Calculated properties

* reaction MoF$_2$* + H* → MoF* + HF* on the Mo(111) surface: r2SCAN+rVV10//rev-vdW-DF2 (remark: the same calculation in rev-vdW-DF2 missed its lab check) activation energy E$_a$ (reference: reactants adsorbed separately) 1.93 eV
* cyclo[C(C(CH)(CH$_3$))CCHC(CH$_3$)(O)CHCH]* + O* → cyclo[C(C(C)(CH$_3$))CCHC(CH$_3$)(O)CHCH]* + OH* on Ru(10$\bar{1}$1): r2SCAN+rVV10//rev-vdW-DF2 (remark: the same calculation in rev-vdW-DF2 missed its lab check) activation energy E$_a$ (reference: reactants adsorbed separately) 1.81 eV
* reaction CH$_3$C(O)CHCHCHCH* + O* → CH$_3$C(O)CHCHCHC* + OH* on the Rh(211) surface: RPBE//rev-vdW-DF2 activation energy E$_a$ (reference: reactants adsorbed separately) 0.72 eV
* reaction CH$_3$CC(O)CCHCHC* + O* → CH$_2$CC(O)CCHCHC* + OH* on the Ir(111) surface: r2SCAN+rVV10//rev-vdW-DF2 (remark: the same calculation in rev-vdW-DF2 missed its lab check) activation energy E$_a$ (reference: reactants adsorbed separately) 1.36 eV